Computed values

Q: What does r²SCAN+U give for triclinic nickel metavanadate (remark: the magnetic order is undecided)?
A: The largest atomic moment is 1.67 μB, the magnetisation is 0.24 T and the lead of parallel spins over the best other order is -1 meV per magnetic atom.

Task: estimate the r²SCAN+U result for MoFeO3 in P-1, no. 2 (remark: the magnetic order is undecided).
Answer: largest atomic moment 3.38 μB, magnetisation 0.00 T and lead of parallel spins over the best other order -72 meV per magnetic atom

Task: estimate the r²SCAN+rVV10 result for PdFe2S4 in Fd-3m, no. 227.
Answer: largest atomic moment 2.04 μB, magnetisation 0.03 T, size of the spin polarisation at Fermi level 5 % and lead of parallel spins over the best other order -24.7 meV per magnetic atom

Q: What does r²SCAN give for V2SrO4Se2 in P1, no. 1 (remark: the magnetic order is undecided)?
A: The largest atomic moment is 1.11 μB, the magnetisation is 0.14 T, the size of the spin polarisation at Fermi level is 95 % and the lead of parallel spins over the best other order is 1 meV per magnetic atom.

Q: What does r²SCAN+U+rVV10 give for SnTiFeO6 in P-31c, no. 163?
A: The largest atomic moment is 4.06 μB, the magnetisation is 0.12 T, the size of the spin polarisation at Fermi level is 100 % and the lead of parallel spins over the best other order is -17 meV per magnetic atom.

Q: What does r²SCAN+rVV10 give for Ni2SeS in P21/m?
A: The largest atomic moment is 0.81 μB, the magnetisation is 0.00 T, the size of the spin polarisation at Fermi level is 0.00 % and the lead of parallel spins over the best other order is -13 meV per magnetic atom.

Task: estimate the r²SCAN result for HfMoCo4Zn2 in P4/mmm.
Answer: largest atomic moment 1.39 μB, magnetisation 0.00 T, size of the spin polarisation at Fermi level 0.00 % and lead of parallel spins over the best other order -90 meV per magnetic atom

Q: What does r²SCAN+rVV10 give for GeV2S7 in P1, no. 1 (remark: the magnetic order is undecided)?
A: The largest atomic moment is 0.91 μB, the magnetisation is 0.11 T and the lead of parallel spins over the best other order is 0.0 meV per magnetic atom.

Q: What does r²SCAN+rVV10 give for OsTm4NdTe4 in Cm, no. 8 (remark: 4f moments left out; the magnetic order is undecided)?
A: The largest atomic moment is 0.05 μB, the magnetisation is 0.04 T and the size of the spin polarisation at Fermi level is 8 %.

Q: What does r²SCAN+rVV10 give for Pb2FeSb in P21/m, no. 11?
A: The largest atomic moment is 2.45 μB, the magnetisation is 0.00 T, the size of the spin polarisation at Fermi level is 0.00 % and the lead of parallel spins over the best other order is -19 meV per magnetic atom.

Task: estimate the r²SCAN+U result for VNi3O5 in R-3m, no. 166.
Answer: largest atomic moment 1.68 μB and lead of parallel spins over the best other order -66 meV per magnetic atom

Task: estimate the r²SCAN result for AuV2Ge in P-1, no. 2.
Answer: largest atomic moment 1.54 μB, magnetisation 0.00 T and size of the spin polarisation at Fermi level 3 %

Q: What does r²SCAN+rVV10 give for TcBi2O5 in P4/ncc, no. 130?
A: The largest atomic moment is 1.25 μB, the magnetisation is 0.00 T and the lead of parallel spins over the best other order is -358 meV per magnetic atom.

Task: estimate the HSE06 result for Bi12NiO20 in I23 (remark: the magnetic order is undecided).
Answer: largest atomic moment 2.07 μB, magnetisation 0.09 T and lead of parallel spins over the best other order -1 meV per magnetic atom

Task: estimate the r²SCAN result for ScSrO in P2/c, no. 13.
Answer: largest atomic moment 0.21 μB, magnetisation 0.00 T, size of the spin polarisation at Fermi level 0.00 % and lead of parallel spins over the best other order -45 meV per magnetic atom

Task: estimate the r²SCAN+rVV10 result for ZnCuMnP2 in Pmmn, no. 59.
Answer: largest atomic moment 3.46 μB, magnetisation 0.00 T, size of the spin polarisation at Fermi level 0.00 % and lead of parallel spins over the best other order -283 meV per magnetic atom

Q: What does r²SCAN give for AuPtAgO2 in P2/m, no. 10 (remark: the magnetic order is undecided)?
A: The largest atomic moment is 0.22 μB.

Q: What does r²SCAN give for MoMn3N4 in R-3m, no. 166?
A: The largest atomic moment is 3.87 μB, the magnetisation is 0.00 T, the size of the spin polarisation at Fermi level is 0.00 % and the lead of parallel spins over the best other order is -180 meV per magnetic atom.

Q: What does r²SCAN give for Fe2CuTlSe2S2 in P2, no. 3?
A: The largest atomic moment is 3.34 μB, the magnetisation is 0.00 T and the lead of parallel spins over the best other order is -435 meV per magnetic atom.

Task: estimate the r²SCAN+U result for ScFeNiZnO5 in P3m1, no. 156.
Answer: largest atomic moment 3.75 μB, magnetisation 0.00 T and lead of parallel spins over the best other order -121 meV per magnetic atom

Task: estimate the r²SCAN result for Co6B in Pmmn, no. 59 (remark: the magnetic order is undecided).
Answer: largest atomic moment 2.09 μB, magnetisation 1.68 T, size of the spin polarisation at Fermi level 60 % and lead of parallel spins over the best other order 0.0 meV per magnetic atom

Q: What does r²SCAN+U give for NaMn6O12P in I41/acd, no. 142?
A: The largest atomic moment is 3.44 μB, the magnetisation is 1.33 T and the lead of parallel spins over the best other order is 25 meV per magnetic atom.

Q: What does r²SCAN give for Ti3Ni5B2 in P4/mbm?
A: The largest atomic moment is 0.37 μB, the magnetisation is 0.28 T, the size of the spin polarisation at Fermi level is 29 % and the lead of parallel spins over the best other order is 6 meV per magnetic atom.

Task: estimate the r²SCAN result for Ta4Fe2O13 in C2/c, no. 15.
Answer: largest atomic moment 3.59 μB, magnetisation 0.00 T and lead of parallel spins over the best other order -195.2 meV per magnetic atom

Task: estimate the r²SCAN result for CoY4Si2 in Pnma, no. 62.
Answer: largest atomic moment 1.48 μB, magnetisation 0.00 T and lead of parallel spins over the best other order -14 meV per magnetic atom

Q: What does r²SCAN+U+rVV10 give for Cu9Si12CO32F6 in P-1, no. 2 (remark: the magnetic order is undecided)?
A: The largest atomic moment is 0.76 μB, the magnetisation is 0.15 T and the lead of parallel spins over the best other order is 0.0 meV per magnetic atom.

Q: What does HSE06+D3 give for NiTe7O15 in P1?
A: The largest atomic moment is 1.68 μB and the magnetisation is 0.07 T.

Task: estimate the r²SCAN+U result for molybdenum(III) oxide (Mo2O3) in Immm, no. 71.
Answer: largest atomic moment 1.71 μB, magnetisation 0.00 T and lead of parallel spins over the best other order -233.5 meV per magnetic atom

Q: What does r²SCAN give for FeNb2 in P-3m1, no. 164?
A: The largest atomic moment is 2.17 μB, the magnetisation is 0.00 T, the size of the spin polarisation at Fermi level is 0.00 % and the lead of parallel spins over the best other order is -8 meV per magnetic atom.

Task: estimate the r²SCAN result for TiVMn4Al2 in P4/mmm.
Answer: largest atomic moment 3.12 μB, magnetisation 0.87 T and size of the spin polarisation at Fermi level 2 %

Task: estimate the r²SCAN result for Zn2MnAs2 in Ibam, no. 72.
Answer: largest atomic moment 4.02 μB, magnetisation 0.00 T and lead of parallel spins over the best other order -224 meV per magnetic atom

Q: What does r²SCAN give for Sc6MnNi in R3m?
A: The largest atomic moment is 3.79 μB, the magnetisation is 0.00 T, the size of the spin polarisation at Fermi level is 0.00 % and the lead of parallel spins over the best other order is -23 meV per magnetic atom.